First-principles data

Task: estimate the r²SCAN result for tetragonal calcium indium telluride (CaIn2Te4) (No. 97).
Answer: average volume per atom 34.7 Å³/atom

Task: estimate the BEEF-vdW result for rhombohedral Ag3GeF7 (No. 160).
Answer: optical absorption threshold at 10 per micron 3.333 eV, R at 589 nm 9.652 %, index of refraction n for 589 nm light 1.891, imaginary refractive index (589 nm) 0.120, index of refraction n for 193 nm light 1.782 and imaginary refractive index (193 nm) 0.344

Q: What does r²SCAN give for CrB-type manganese monoboride ((001) biaxial strain, ε_∥ = +3%, ε_⊥ = 0)?
A: The DOS near E_F (about ±0.2 eV) is 0.421 states/eV per atom, the avg. Fermi velocity v_F is 3.685 10⁵ m/s, the electron spin polarization in an energy window around E_F is 0.15 % and the largest local spin magnetic moment μ_spin is 2.541 Bohr magnetons.

Q: What does MS0 give for NiO2 (Fm-3m) (remark: doubtful: it includes the strain energy of another functional's geometry)?
A: The ΔE (vs. P-3m1 phase) is 709.1 meV per atom.